DFT results

We ran DD-RSH-CAM on an O vacancy defect (Vac_O) in Li8Nb7O24Ta (R3) (site 9b, x/a = 0.02, y/b = 0.67, z/c = 0.22) (remark: further charges may be stable) and found that its zero-phonon line (ZPL) for hole capture at q = +1 is 4.63 eV, its lattice relaxation energy for hole capture by the +1 charge state is 1.27 eV, its average vibrational quantum for hole capture by a center of charge +1 is 79 meV, its Huang–Rhys factor (lower bound) for hole capture in the +1 charge state is 16.0, its classical nonradiative hole-trapping barrier (defect charge +1 before capture) is 2.23 eV and its emission maximum assuming radiative hole capture by a center of charge +1 is 3.36 eV.